When the In_Al defect in Al7BN8 (Cm) (ordered compound, not a random alloy, Wyckoff site 4b, 4 × N at d_avg = 1.90 Å) is calculated with HSE, the dNN(In–N) at q = +3 is 1.99 Å, the displacement of In from the lattice site in charge state +3 is 0.47 Å, the dNN(In–N) at q = +2 is 2.00 Å, the displacement of In from the lattice site in charge state +2 is 0.29 Å, the dNN(In–N) at q = 0 is 2.04 Å and the displacement of In from the lattice site in charge state 0 is 0.03 Å.